Computed values

Y2ScPtGa3Ge2 in Amm2
functional: r2SCAN
electrons per atom (filled shells, Ga 4s): 1.1
band centre from the Fermi level (filled shells, Ga 4s): -7.21 eV
electrons per atom (filled shells, Ga 4p): 2.2
band centre from the Fermi level (filled shells, Ga 4p): -4.02 eV
electrons per atom (filled shells, Ge 4s): 1.3
band centre from the Fermi level (filled shells, Ge 4s): -9.19 eV